Calculated properties

orthorhombic intermetallic ZrWMo (Imma); DFT (r2SCAN); enthalpy of formation: -0.1 eV per atom
Ba2PbO4 (Pbam); DFT (r2SCAN); enthalpy of formation: -2.1 eV per atom
monoclinic ordered Mg0.8Zn0.2O (C2/m); HSE06+D3; enthalpy of formation: -2.7 eV per atom
monoclinic potassium bismuth niobium oxide KBi5Nb4O18 (Cm); DFT (r2SCAN); enthalpy of formation: -2.2 eV per atom
Mg15BeB144N16 (R3m); DFT (r2SCAN); enthalpy of formation: -0.4 eV per atom
SmCuCd (P-62m); DFT (r2SCAN); enthalpy of formation: -0.3 eV per atom
Zr4NbNi4P4 (I4/m); DFT (r2SCAN); enthalpy of formation: -1.1 eV per atom
cubic La32GeN31 (Pm-3m); DFT (r2SCAN); enthalpy of formation: -1.5 eV per atom
monoclinic intermetallic Mg17AgAl11 (Cm); DFT (r2SCAN); enthalpy of formation: 0.0 eV per atom
rhombohedral ordered ZnSe0.8S0.2 (R3m); r2SCAN+rVV10; enthalpy of formation: -0.8 eV per atom
zeta′-Ag2Ga; DFT (r2SCAN); enthalpy of formation: 0.0 eV per atom
monoclinic SbSe2 (C2/m); r2SCAN+rVV10; enthalpy of formation: -0.2 eV per atom